According to DFT (r2SCAN), β-CrO(OH) (Pmn21) has a r2SCAN mean-field band gap underlying one-shot GW of 2.43 eV. According to DFT (r2SCAN), K2NiF4-type Sr2MnO4 (start: r²SCAN) has a r2SCAN mean-field band gap underlying one-shot GW of 1.11 eV. At the DFT (r2SCAN) level, triclinic CoCrF6 (P-1) (start: r²SCAN) shows a r2SCAN mean-field band gap underlying one-shot GW of 0.42 eV. According to DFT (r2SCAN), MnO2 (I4/m) (start: r²SCAN) has a r2SCAN mean-field band gap underlying one-shot GW of 1.42 eV. According to DFT (r2SCAN), rhombohedral LaCuO3 (R-3c) (start: r²SCAN) has a r2SCAN mean-field band gap underlying one-shot GW of 0.57 eV. At the DFT (r2SCAN) level, tavorite LiFe(PO4)(OH) shows a r2SCAN mean-field band gap underlying one-shot GW of 2.01 eV. At the DFT (r2SCAN) level, tetragonal AgMnF3 (I4/mcm) (start: r²SCAN) shows a r2SCAN mean-field band gap underlying one-shot GW of 0.57 eV. According to DFT (r2SCAN), orthorhombic LiMnCrO4 (Imma) (start: r²SCAN) has a r2SCAN mean-field band gap underlying one-shot GW of 1.18 eV. At the DFT (r2SCAN) level, rhombohedral CdMn4O5 (R-3m) (start: r²SCAN) shows a r2SCAN mean-field band gap underlying one-shot GW of 0.54 eV. According to DFT (r2SCAN), AgCoF3 (R-3c) (start: r²SCAN) has a r2SCAN mean-field band gap underlying one-shot GW of 0.99 eV. At the DFT (r2SCAN) level, rhombohedral TiVMo2O6 (R3) (start: r²SCAN) shows a r2SCAN mean-field band gap underlying one-shot GW of 0.91 eV.